First-principles data

B2AlAs3 (space group I-4m2) was studied in DFT (PBEsol), where its volumetric mass density equals 4.597 g/cc, its mean NN distance equals 2.163 Å, its lattice parameter a equals 3.550 Å, its c-axis length equals 15.67 Å and its ⟨d⟩ from the B site to its 4 NNs equals 2.119 Å.
Within DFT (PBEsol), LiGa2Sn (space group Fm-3m) (on the lattice of LiAg2Sn) is found to have a calculated band gap of 0.00 eV.